Calculated properties

We ran HSE03 on B3Al2As4Sb [R3m] and found that its conduction-band effective mass is 0.23 m_0.

When SnPb3Te4 [Pm-3m] is calculated with DFT (r2SCAN) (remark: doubtful: the gap is so narrow that the bands may be inverted), the conduction-band effective mass is 0.10 m_0.

When Ga2S5 [C2/m] is calculated with DFT (LDA), the conduction-band effective mass is 0.27 m_0.

When SrGe2Br6 [C2/m] is calculated with r2SCAN+rVV10, the conduction-band effective mass is 0.62 m_0.

We ran TASK on SrInAlTe2Se2 [Pnc2] and found that its conduction-band effective mass is 0.26 m_0.

When MgAl2GeN4 [Pm] is calculated with DFT (r2SCAN), the conduction-band effective mass is 0.28 m_0.

When LaLuCu2O2Se2 [P4mm] is calculated with DFT (r2SCAN), the conduction-band effective mass is 0.26 m_0.

We ran DFT (LDA) on As4Te4SeS [P2/m] and found that its conduction-band effective mass is 0.09 m_0.

When Cu2SnO2 [C2/c] is calculated with DFT-PBEsol, the conduction-band effective mass is 0.31 m_0.

When BaSrAuO2I [C2/m] is calculated with DFT (r2SCAN) (remark: doubtful), the conduction-band effective mass is 0.66 m_0.

We ran DFT (r2SCAN) on Mg2Zn3S2Se3 [R3m] and found that its conduction-band effective mass is 0.18 m_0.

We ran r2SCAN+D3(BJ) on Ca2CdIBr5 [Cm] and found that its conduction-band effective mass is 0.40 m_0.

When Li2ZrSe3 [C2/m] is calculated with DFT-PBEsol, the conduction-band effective mass is 0.47 m_0.

When AlPS2Se2 [C2] is calculated with DFT-PBEsol, the conduction-band effective mass is 0.61 m_0.

We ran DFT-PBEsol on MgZnGe2As4 [I-4] and found that its conduction-band effective mass is 0.03 m_0.

When Fr2Rb6TeSe3 [Fmm2] is calculated with MS0, the conduction-band effective mass is 0.33 m_0.

When PoAlGaTe4 [I-4] is calculated with SCAN+rVV10 (remark: doubtful), the conduction-band effective mass is 0.44 m_0.

We ran WC on CaZnSSe [P-4m2] and found that its conduction-band effective mass is 0.21 m_0.

We ran DFT (r2SCAN) on CaB2HfO6 [R-3c] and found that its conduction-band effective mass is 1.67 m_0.

When B3PAsSb [Cm] is calculated with DFT (LDA), the conduction-band effective mass is 0.30 m_0.

We ran TASK on stannite Cu2CdGeS4 and found that its conduction-band effective mass is 0.21 m_0.

We ran LAK on Cd2HgZnS4 [R3m] and found that its conduction-band effective mass is 0.15 m_0.

When Mg3Zn4Te7 [R3m] is calculated with AM05, the conduction-band effective mass is 0.11 m_0.

We ran hybrid DFT (HSE06) on LiBaSeH [P4/nmm] and found that its conduction-band effective mass is 0.40 m_0.